DFT results

formula & symmetry & system & theory & remark & result \\
\hline
bare Co(0001) versus methylated amorphous SiO$_2$ (a model of SiOCH), with 2.8 Si-CH$_3$ and 1.4 OH per nm² & - & initial uptake of bis(ethylcyclopentadienyl)ruthenium after the inhibitor 3-hexyne (100 Pa; a layer with a one-molecule gap in each cell wherever it stays), precursor at 10 Pa & transition-state theory on rev-vdW-DF2//r2SCAN+rVV10 (no better than guessing on published processes) & this method missed its lab check on sticking probabilities; first steps on ideal surfaces, not a film's selectivity; one patch of a glass that a learned potential made; the limits are for a further step that takes 1 s or no time; the slab may have a lower form; this approach missed its lab check on selectivity; uptake on Co(0001) is rough; uptake on SiOCH may be too high & lower limit of the common logarithm of the Co(0001)-to-SiOCH uptake-rate ratio at 150 °C 11.2; maximum log10 ratio of uptake rates, Co(0001) over SiOCH, at 150 °C (upper bound) 14.1 \\
baddeleyite-type hafnium dioxide & - & $\mathrm{Fe_{Hf}}$, charge -1, spin 5/2, about C1 symmetry, nucleus: O with 1 Fe at 1.97 Å and 2 Hf at 2.05 to 2.11 Å, 1.97 Å from the atom with the most spin & HSE & - & oxygen-17 hyperfine interaction tensor eigenvalue closest to zero -9.69 MHz; intermediate-magnitude principal value of the ¹⁷O hyperfine tensor -12.4 MHz; ¹⁷O HFC principal value A$_{ii}$ (greatest in magnitude) -18.4 MHz; A$_{iso}$^core(¹⁷O) 3.59 MHz \\
CH$_2$CNCH* dissociation to CHCNCH* + H* on the IrAl(110) surface exposing both Al and Ir & - & - & r2SCAN+rVV10//rev-vdW-DF2 & the same calculation in rev-vdW-DF2 missed its lab check & forward activation barrier from the adsorbed reactant 0.42 eV \\
dissociation of gaseous InCl$_3$(OH$_2$) into InCl$_3$ and H$_2$O & - & - & B2GP-PLYP-D3(BJ)//ωB97X-D3(BJ) & not checked against measurements & 0 K bond dissociation energy 0.80 eV \\
alpha-quartz silicon(IV) oxide & P3$_2$21, no. 154 & $\mathrm{Zn_{Si}}$, net spin 0 μB at charge 0 and 1 μB at charge -1 & DD-r2SCAN & a lower electronic state was found; one vibration describes it poorly; such values missed their lab check & Huang–Rhys S of the final charge state 0 after a vertical transition at the geometry of charge state -1 65; effective harmonic phonon energy of the q = 0 potential energy curve in the 0/-1 configuration coordinate diagram 52 meV; Huang–Rhys S of the final charge state -1 after a vertical transition at the geometry of charge state 0 300; effective harmonic phonon energy of the q = -1 potential energy curve in the 0/-1 configuration coordinate diagram 18 meV \\
Ru & P63/mmc & Co on Ru's site at the prismatic ⟨a⟩ edge dislocation, Burgers vector 1/3⟨11-20⟩, line along [0001], glide plane (1-100), one defect per 8.5 Å of line & RPBE on PBEsol geometries & the same calculation in r2SCAN missed its lab check in other metals & binding energy to the dislocation (positive = attractive) 0.52 eV \\
gas-phase dissociative electron attachment e⁻ + MoOCl(NEt2) → MoO(NEt2) + Cl⁻ & - & - & r2SCAN-D4//ωB97X-D3(BJ) & not checked against measurements; a ground state's spin is unsure & thermochemical threshold E$_{th}$(0 K) 0.89 eV \\
bare rutile SnO2(110) & - & ordered monolayer of the phosphonic acid C18H39O3P (R-PO(OH)2 → RPO3H* + H*, R = octadecyl, H* on a surface anion), 2.33 molecules per nm², 1 per cell & rev-vdW-DF2 & this kind of calculation missed its lab check; sensitive to the slab's thickness; protons moved, so the layer isn't quite the equation's product & adlayer thickness from the outermost atom of the uncoated surface to that of the adsorbates, disregarding hydrogen 11.3 Å \\